Simulation summary

formula  space group  system  theory  median free path (heat carriers) [nm]  median speed (heat carriers) [km/s]  median lifetime (heat carriers) [ps]
Er2OS2  P21/c  at 600 K  DFT (r2SCAN)  20  2.2  7.9
monoclinic Sr2Mg2Sb3 (strontium magnesium antimonide)  C2/m  600 K  r²SCAN+rVV10  12  2.0  5.7